{"compound": "Nb3WRe", "space_group": "#63", "method": "r²SCAN", "Drude plasma energy ħΩ_p [eV]": 5.97, "RMS Fermi velocity [×10⁵ m/s]": 6.45, "figure of merit ρ_0λ [×10⁻¹⁶ Ω m²]": 9.76, "min. plasma freq. [eV]": 4.77, "largest principal value of ω_p [eV]": 6.63, "electrical resistivity times electron mean free path (ρ·λ) for transport along the best axis [×10⁻¹⁶ Ω m²]": 8.14}
{"compound": "HfNb2Fe", "space_group": "#63", "method": "r²SCAN", "DOS at the Fermi level (SOC included) [per eV per atom]": 0.91, "cohesive energy including spin-orbit coupling [eV atom⁻¹]": 5.78}
{"compound": "K3Np3HfS8", "space_group": "#166", "method": "HSE", "theoretical band gap [eV]": 1.03}
{"compound": "YSc2Cu4Ge4", "space_group": "#71", "method": "r²SCAN", "interband imaginary permittivity ε″ at 0.5 eV": 43, "interband imaginary permittivity ε″ at 0.75 eV": 19, "interband imaginary permittivity ε″ at 1 eV": 16, "interband imaginary permittivity ε″ at 1.25 eV": 17, "interband imaginary permittivity ε″ at 1.5 eV": 17, "interband imaginary permittivity ε″ at 2 eV": 21}
{"compound": "Mo2Si4O7(PO4)4", "space_group": "#2", "method": "r2SCAN+U", "energy offset ΔE to the next same-spin valence band [eV]": 0.00}
{"compound": "NbMoRu", "space_group": "#129", "method": "r²SCAN", "bulk modulus B_0 [GPa]": 238}
{"compound": "Ba2LaSbO6", "space_group": "#12", "method": "r²SCAN", "hole effective mass at 11° from the normal to the ab plane [m₀]": 4.4, "hole mass 11° off the a-axis [m₀]": 4.7, "hole effective mass along [010] [m₀]": 5.4}
{"compound": "Mg5FeO6", "space_group": "#12", "method": "r2SCAN+U shifted to the HSE06 gap", "refractive index n (λ → ∞)": 1.78, "high-frequency dielectric constant": 3.16, "real part of the complex refractive index at 589 nm": 1.80, "birefringence in the long-wavelength limit": 0.011, "optical anisotropy Δn (589 nm)": 0.012, "ν_d": 48}
{"compound": "Sr2Ni3AuSb4", "space_group": "P-4m2", "method": "r²SCAN", "Ni–Sb nearest-neighbor distance [Å]": 2.53, "Au–Sb nearest-neighbor distance [Å]": 2.72, "Sr–Sb nearest-neighbor distance [Å]": 3.41}
{"compound": "Y5Co2Sn", "space_group": "#140", "method": "r²SCAN", "⟨V_Bader⟩(Y) [Å^3]": 19.8, "⟨V_Bader⟩(Co) [Å^3]": 28.7, "⟨V_Bader⟩(Sn) [Å^3]": 46.0}
{"compound": "RhIr(BO3)2", "space_group": "#148", "method": "r²SCAN", "basal-plane hole effective mass [m₀]": 3.5, "effective hole mass along the crystallographic c axis [m₀]": 4.3}
{"compound": "Y2ZnAl3", "space_group": "#69", "method": "r²SCAN", "average volume per atom [Å^3/atom]": 20.9}
{"compound": "Ba12Au5In", "space_group": "#71", "method": "r²SCAN", "ΔE_f [eV atom⁻¹]": -0.52}
{"compound": "Y2Zr3Ge4", "space_group": "#14", "method": "r²SCAN", "occupation n_4p per Ge atom": 3.0, "normalized first moment of the occupied Ge 4p projected density of states about E_F [eV]": -2.59}
{"compound": "C15H17N3O", "space_group": "#2", "method": "r2SCAN+rVV10", "H–N nearest-neighbor distance [Å]": 1.02, "C–H nearest-neighbor distance [Å]": 1.08, "C–O nearest-neighbor distance [Å]": 1.24, "C–N nearest-neighbor distance [Å]": 1.36, "C–C nearest-neighbor distance [Å]": 1.38}
{"compound": "K2Tl2ZnF6", "space_group": "#12", "method": "r²SCAN", "convex hull distance ΔE_hull [meV atom⁻¹]": 74, "cohesive energy of the solid [eV atom⁻¹]": 3.59, "ρ [g/cm³]": 5.24, "formation energy with SOC [eV atom⁻¹]": -2.407}
{"compound": "BaZnInBi2", "space_group": "#12", "method": "r2SCAN+rVV10", "mean interband ε″ (800–2500 nm)": 22}
{"compound": "Ag2B2SeS3", "space_group": "#5", "method": "r²SCAN", "m_e* at 11° from the (100) plane normal [m₀]": 0.31, "m_e*[010] [m₀]": 0.43, "electron m* at 11° relative to the c axis [m₀]": 0.47}
{"compound": "LaSbO", "space_group": "#139", "method": "r²SCAN", "theoretical band gap [eV]": 0.00}
{"compound": "Y2Ni2Sb", "space_group": "#127", "method": "r²SCAN", "mean net atomic charge of Y from Bader analysis [e]": 1.59, "mean net atomic charge of Ni from Bader analysis [e]": -1.03, "mean net atomic charge of Sb from Bader analysis [e]": -1.12}
{"compound": "LiLaNp2O8", "space_group": "#65", "method": "r2SCAN+U", "⟨V_Bader⟩(Li) [Å^3]": 3.7, "⟨V_Bader⟩(La) [Å^3]": 18.6, "⟨V_Bader⟩(Np) [Å^3]": 14.8, "⟨V_Bader⟩(O) [Å^3]": 15.6}
{"compound": "CaBi3O4Br3", "space_group": "#107", "method": "r2SCAN+rVV10", "electron band mass [m₀]": 0.34}
{"compound": "EuIrSn2", "space_group": "#63", "method": "r²SCAN", "occupation n_5d per Eu atom": 1.8, "normalized first moment of the occupied Eu 5d projected density of states about E_F [eV]": -3.25, "occupation n_4f per Eu atom": 6.8, "normalized first moment of the occupied Eu 4f projected density of states about E_F [eV]": -0.33, "occupation n_5d per Ir atom": 8.2, "normalized first moment of the occupied Ir 5d projected density of states about E_F [eV]": -2.65}
{"compound": "Dy3CoAlS7", "space_group": "#173", "method": "r2SCAN shifted to the HSE06 gap", "refractive index n (λ → ∞)": 2.50, "high-frequency dielectric constant": 6.27, "real part of the complex refractive index at 589 nm": 2.88, "birefringence in the long-wavelength limit": 0.103, "optical anisotropy Δn (589 nm)": 0.759, "E_onset (direct absorption, α = 1/μm) [eV]": 2.11}